[an optimally tuned hybrid (PBE-based, with a spin-orbit correction)] Rb2AgAsS4 (P-1): computed E_g^dir − E_g (optimally tuned hybrid) = 0.05 eV
[an optimally tuned hybrid (PBE-based)] Ca2PN3 (#64): computed E_g^dir − E_g (optimally tuned hybrid) = 0.04 eV, tuned short-range Fock exchange fraction α = 23.6 %, spread of the Wannier function used for tuning = 1.95 Å²